First-principles data

crystal  space group  case  theory  volume change on inserting one As atom [Å³]  change in total magnetic moment of the cell on adding one As atom [Bohr magnetons]
Zr₄AlN₃  P6₃/mmc  interstitial As atom (Asᵢ)  DFT-r2SCAN  6.0  0.00